Q: What does rev-vdW-DF2 give for the Al(CH₃)₂I adsorbate on Mo(321) (remark: some starts fell apart, so it may be short-lived)?
A: The nearest surface Mo distance from adsorbate Al is 2.68 Å, the nearest surface Mo distance from adsorbate C is 2.66 Å, the nearest surface Mo distance from adsorbate I is 2.86 Å, the maximum Al-C bond length within the adsorbate is 2.03 Å and the Al–I bond length in the adsorbate is 3.02 Å.